Simulation summary

DD-PBE0 on HSE06 geometries gives Si(i) in 4H-SiC (4H polytype, charge -1, spin 1/2, about C1 symmetry, nucleus: C with 4 Si at 1.79 to 1.94 Å, 1.85 Å from the atom with the most spin) (remark: this charge is never the stable one) a ¹³C Fermi contact term a of 16.8 MHz, a dipolar ¹³C hyperfine coupling constant T (A∥ = a_iso + 2T) of 3.59 MHz and a ∫(ρ↑ − ρ↓) dV over the atom's Voronoi cell of 0.035 electrons.